{"formula": "Ta at the Σ5 (001) twist grain boundary in fcc Cu", "case": "one solute atom per 0.64 nm²", "xc": "r2SCAN", "remark": "not checked against measurements", "free-surface segregation energy, ΔE_seg^FS, relative to substitutional solute in bulk Cu, with the solute where cleavage leaves it (negative = segregation favored) [eV]": 0.78}
{"formula": "Br segregant at the N-terminated Cu(111)/TiN(111) coincidence interface", "case": "solute coverage 1 atom per 0.66 nm², 4:3 coincidence cell, 30° rotation, TiN strained -2.4% and -2.4%", "xc": "r2SCAN", "remark": "not checked against measurements; an idealized interface, with no sites tried inside the TiN", "solute free-surface segregation energy, TiN fracture surface vs bulk Cu substitutional site (negative if favourable) [eV]": -4.04}